First-principles data

formula, symmetry, functional, remark, result, lab value
Ru2WAl, P4/mmm, r²SCAN, -, cell volume per atom 13.9 A^3/atom, -
TiNiAs, "P-62m, #189", r²SCAN, -, Fermi-level DOS projected onto Ti 3d orbitals (per eV per Ti atom) 0.36; Fermi-level DOS projected onto Ni 3d orbitals (per eV per Ni atom) 0.10; Fermi-level DOS projected onto As 4s orbitals (per eV per As atom) 0.003; Fermi-level DOS projected onto As 4p orbitals (per eV per As atom) 0.017, -
Y2PtAl6, "P-3m1, #164", r²SCAN, -, reflectivity for light of wavelength 450 nm 54 %; reflectivity for light of wavelength 550 nm 58 %; reflectivity for light of wavelength 633 nm 58 %; reflectivity for light of wavelength 650 nm 57 %, -
Ti2AuZn, Pmmm, r²SCAN, -, magnetic moment 0.00 μB per atom, -
La6Sb4O12Se3, Fd-3m, r²SCAN, -, calculated direct band gap 1.41 eV; calculated band gap in the presence of spin-orbit coupling 1.37 eV, -
Rb2Na2BaSb2, "R-3m, #166", r2SCAN+rVV10, -, electron effective mass mn* (density of states) 0.17 m₀; effective density of states in the conduction band at 300 K 1.8e+18 cm^-3; energy separation between the two lowest conduction bands 1.08 eV; mh 1.2 m₀; valence-band density-of-states effective mass 2.5 m₀; effective density of states for holes at T = 300 K 9.9e+19 cm^-3, -
NiPt2Sn4, "R-3m, #166", r²SCAN, -, main component Vzz of the EFG tensor at Ni -5.24 ×10²¹ V/m²; asymmetry parameter of the electric field gradient at Ni 0.00; magnitude of the Ni quadrupole coupling constant 20.5 MHz; highest nuclear quadrupole resonance frequency of nickel 10.3 MHz, -
CaY2Si2S8, "Cc, #9", r2SCAN shifted to the HSE06 gap, -, photon energy hν at the 1 per micron onset of direct absorption 3.81 eV; calculated offset of the absorption onset above the band gap 0.06 eV; photon energy hν at the 10 per micron onset of direct absorption 4.33 eV; direct optical absorption coefficient α at λ = 589 nm 0.00 per μm; theoretical maximum power conversion efficiency of a 0.5 μm thick solar cell from direct absorption 0.3 %, -
CaMgIrSn, "Cmc21, #36", r²SCAN, -, interband imaginary permittivity ε″ at 0.5 eV 34; interband imaginary permittivity ε″ at 0.75 eV 35; interband imaginary permittivity ε″ at 1 eV 35; interband imaginary permittivity ε″ at 1.25 eV 28; interband imaginary permittivity ε″ at 1.5 eV 20; interband imaginary permittivity ε″ at 2 eV 11, -
V2Co3Ga3, "Immm, #71", r²SCAN, "metallic, and in good metals electrons carry most of the heat", B/G ratio 1.67; vl 5.91 km s⁻¹; shear sound velocity 3.41 km s⁻¹; mean sound velocity vm 3.79 km s⁻¹; Debye temperature TD 491 K; minimum lattice thermal conductivity 1.3 W/(m·K), -
NaLiCdF4, "Imma, #74", HSE06, -, calculated direct band gap 6.24 eV; calculated band gap in the presence of spin-orbit coupling 6.23 eV, -
Na2MnOsO6, "I4/m, #87", r2SCAN+U, -, Fermi-level DOS projected onto Mn 3d orbitals (per eV per Mn atom) 0.17; Fermi-level DOS projected onto Os 5d orbitals (per eV per Os atom) 1.06; Fermi-level DOS projected onto O 2p orbitals (per eV per O atom) 0.19, -
FrEuSb, "P4/nmm, #129", r2SCAN+rVV10, -, spontaneous magnetization 0.59 T, -
Y2Ni2Sn, Immm, r²SCAN, -, 4d-projected electron count per Y site in the occupied bands 2.1; normalized first moment of the occupied Y 4d projected density of states about EF -2.30 eV; 3d-projected electron count per Ni site in the occupied bands 8.9; normalized first moment of the occupied Ni 3d projected density of states about EF -1.88 eV; 5s-projected electron count per Sn site in the occupied bands 1.3; normalized first moment of the occupied Sn 5s projected density of states about EF -8.13 eV, -
Y4HfIn5, "P4/mmm, #123", r²SCAN, -, ⟨q_Bader⟩(Y) 1.40 e; ⟨q_Bader⟩(Hf) 0.82 e; ⟨q_Bader⟩(In) -1.28 e, -
plumbous oxide (PbO), "I4/m, #87", r2SCAN+rVV10, -, convex hull distance ΔE_hull 124 meV atom⁻¹; atomization energy per atom 4.12 eV/atom; density 8.26 g/cm^3; SOC-corrected formation energy -1.035 eV/atom, "PbO (phase not stated): cohesive energy 661.5 kJ/mol (standard enthalpy of atomisation at 298 K), density 9.3 g/cm³, formation enthalpy -217 kJ/mol (298 K)"